DFT results

According to LDA, AgCu in P3m1, #156 ((11-20) plane strained biaxially by -1.5%) has a cell volume per atom of 13.5 Å³/atom.
According to GGA-PBEsol, YSc4N5 in Immm (+3% shear strain between [100] and [010]) has a calculated energy band gap of 0.00 eV.
According to GGA-PBE, GeHfMg<sub>2</sub>O<sub>6</sub> in R3, #146 has a cell volume per atom of 10.8 Å³/atom.
At the PET-OMat-S (machine-learned potential) level, NbRu<sub>2</sub>Ta in P4mm, #99 shows a bulk modulus B<sub>0</sub> of 219 GPa.
At the GGA-PBEsol level, tungsten dinitride (WN<sub>2</sub>) in P-6m2, #187 (remark: without LO-TO splitting) shows a highest Γ-point phonon frequency of 1092 cm^-1.
At the r²SCAN level, C14 Laves phase TiFe2 in P63/mmc (+1.2% uniaxial strain along [0001]) (remark: doubtful) shows a magnetic moment per atom of 1.12 μB per atom.
According to PET-OMAD-S (machine-learned potential), Lu<sub>2</sub>NbO<sub>8</sub>Ta in Immm, #71 (under uniaxial strain of +1.2% in the [001] direction) has a cell volume per atom of 13.0 Å³/atom.
According to LDA, GeNi<sub>6</sub>Si<sub>5</sub> in Pmm2, #25 ((001) plane strained biaxially by -3.6%) has an electronic DOS in a window of about ±0.4 eV centered on the Fermi energy of 0.273 states/eV per atom.
At the GGA-PBEsol level, N<sub>2</sub>NbTa in Pmm2, #25 shows a formation energy of -1.37 eV/atom.
According to GGA-PBEsol, CdMg<sub>2</sub>Te<sub>4</sub>Zn in P3m1, #156 has a m<sub>h</sub>* (harmonic average over directions) of 0.304 m_e, a G<sub>Hill</sub> of 13.52 GPa, a Young's modulus (Voigt–Reuss–Hill average) of 36.45 GPa, an elastic tensor component C<sub>11</sub> of 59.04 GPa and an elastic tensor component C<sub>12</sub> of 32.10 GPa.
At the GGA-PBEsol level, LaO<sub>6</sub>SbTi<sub>2</sub> in Cm, #8 (pressure: 8 GPa) shows a cell length a of 5.643 Å, a unit-cell parameter b of 5.354 Å, a unit-cell parameter c of 7.750 Å, a mass density of 6.459 g/cm³, a ⟨d<sub>NN</sub>⟩ of 2.010 Å and a shortest bond length from Sb to its first coordination sphere of 2.237 Å.
At the optB88-vdW level, a two-dimensional (2D) nanosheet of cobalt(II) bromide (CoBr<sub>2</sub>) (+2.4% uniaxial strain along the shortest lattice vector, other dimensions fixed) shows a CBM depth below vacuum of 5.97 eV.